Within rev-vdW-DF2, a bilayer of GaSe-type GaInS2 (S-In-Ga-S from the bottom) on GaSe in AbbA CaaC stacking (registry given bottom first, anions in caps, strained to a shared lattice constant a) (remark: not checked against measurements) is found to have an electrostatic potential step (vacuum above minus below) of 236.4 mV, an interlayer shear mode of rigid layers of 14.3 cm-1 and an interlayer breathing mode of rigid layers of 26.7 cm-1.